r²SCAN gives Ba2TiSiP4 (C2/m) a net magnetic moment μ of 0.00 Bohr magnetons per atom.